Calculated properties

We ran RPBE//rev-vdW-DF2 on the reaction BF3* → BF2* + F* on Ru(0001) (remark: the reactant is unbound in this method, so this means little) and found that its energy barrier for the surface reaction from the adsorbed initial state is 1.05 eV.
When the reaction CH3NC* → CH3N* + C* on Mo(321) is calculated with rev-vdW-DF2 (remark: this method missed its lab check), the energy barrier for the surface reaction from the adsorbed initial state is 0.80 eV.